Simulation summary

Crystal; Space group; Case; expt.; Theory; Remark; E_vac − E_VBM [eV]
strontium thioaluminate (SrAl2S4); Fddd; (001) surface, top layer half a layer of Sr, then S, from the bulk band edges; -; HSE06; -; 5.16
Ba3AgBiO6(01-12) surface; R-3c; top layer half a layer of Bi, then O, from the bulk band edges; -; r2SCAN; -; 4.34
K2CuP4O12(010) surface; Cc; top layer 2 O, then 2 P, from the bulk band edges; -; HSE06; -; 9.96
Cu6TaNbS8(100) surface; P-4m2; top layer half a layer of Cu2S2, then CuNbS2, Cu2S2 and CuTaS2, from the bulk band edges; -; r2SCAN; -; 5.02
scheelite-type lutetium vanadate(112) surface; I41/a; top layer O, then 2 O, from the bulk band edges; -; HSE06; -; 8.48
Ca6ZrSe8(210) surface; Fm-3m; top layer Se, then Ca4Se2, from the bulk band edges; -; r²SCAN+rVV10; -; 5.08
AZTS (Ag2ZnSnS4); I-42m; (101) surface, top layer half a layer of Zn, then S, from the bulk band edges; -; HSE06; -; 6.15
CdBeS2(001) surface; I-42d; top layer Cd (out of CdBe), then 2 S, from the bulk band edges; -; HSE06; -; 5.96
spinel MgRh2O4(100) surface; -; top layer half a layer of Mg, then 2 O, from the bulk band edges; -; HSE06; -; 5.37
YBiO4(001) surface; P2/c; top layer O, then O and YBi, from the bulk band edges; -; HSE06; -; 7.87
Nd3ReO7(001) surface; Cmcm; top layer half a layer of NdRe, then 2 O, from the bulk band edges; -; r2SCAN; 4f levels left out; 3.72
KNa2BN2(100) surface; I4/mmm; top layer KNa2BN2, then KNa2BN2, from the bulk band edges; -; HSE06; -; 2.80
CaMnSn; P4/nmm; (100) surface, ending in half a plane of CaMnSn over CaMnSn, from the bulk band edges; -; r2SCAN; -; 3.77
C9H10AgNO2(001) surface; P21; top layer H, then H (out of CH), C (out of CH), H, C, C and CH, from the bulk band edges; -; HSE06; -; 5.94
calcium orthosilicate (Ca2SiO4); P21/c; (001) surface, top layer O, then 2 Ca, from the bulk band edges; -; r2SCAN; -; 6.16
magnesium aluminium oxide (MgAl2O4); P3m1; (11-20) surface, top layer half a layer of AlO2, then MgAlO2, from the bulk band edges; -; HSE06; -; 7.40
CsCl-type barium monoselenide(110) surface; -; top layer BaSe, then BaSe, from the bulk band edges; BaSe (cubic, Fm-3m): ionisation energy = 4.7 eV (298 K, photoelectric threshold); r²SCAN+rVV10; -; 4.11
C8H8Cu2N8(011) surface; P21/c; top layer N, then N2H, from the bulk band edges; -; r²SCAN+rVV10; -; 5.74
strontium nickel niobate (Sr3NiNb2O9); P-3m1; (01-12) surface, top layer half a layer of O, then SrNbO, from the bulk band edges; -; r²SCAN+U; -; 5.55
Ag2ZrF6; P42/mnm; (001) surface, ending in Ag over 2 F, from the bulk band edges; -; HSE06; -; 6.85
α-aluminum(III) oxide(0001) surface; R-3c; top layer Al, then 3 O, from the bulk band edges; -; r2SCAN; -; 6.69
LiPN2; I-42d; (110) surface, ending in N over LiP, from the bulk band edges; -; HSE06; -; 7.43
BaCa2Te3(10-10) surface; P-3m1; top layer Ca (out of CaTe), then Te (out of CaTe) and BaTe, from the bulk band edges; -; r²SCAN+rVV10; -; 3.44
Ag2VF6(101) surface; P42/mnm; top layer Ag, then F, from the bulk band edges; -; r²SCAN+U; -; 6.89
Ag2SiTe3(100) surface; P21/c; top layer AgTe, then Ag, from the bulk band edges; -; HSE06; -; 5.33
BiMgVO5; P21/c; (10-2) surface, ending in O over BiO, O, V, Mg and O, from the bulk band edges; -; r2SCAN; -; 7.32
Ag2GaBSe4; I-4; (101) surface, ending in Ag over Se, from the bulk band edges; -; HSE06; -; 5.70
Sr2Ca2SbAsO; I4mm; (100) surface, ending in Sr2Ca2SbAsO over Sr2Ca2SbAsO, from the bulk band edges; -; r²SCAN+rVV10; -; 3.70
Cu2FeSnSe4; I-42m; (110) surface, ending in Se over 2 Cu, from the bulk band edges; -; HSE06; -; 5.91
Rb2NbF6; P-3m1; (01-11) surface, ending in 2 F over F, from the bulk band edges; -; r2SCAN; -; 3.78
zinc-blende ZnSe(110) surface; -; top layer ZnSe, then ZnSe, from the bulk band edges; ionisation energy = 6.82 eV ((110) face, photothreshold); r2SCAN; -; 5.92
Cd2ZnSe2S; Cmc21; (310) surface, ending in CdSe over CdZnSeS, from the bulk band edges; -; HSE06; -; 6.42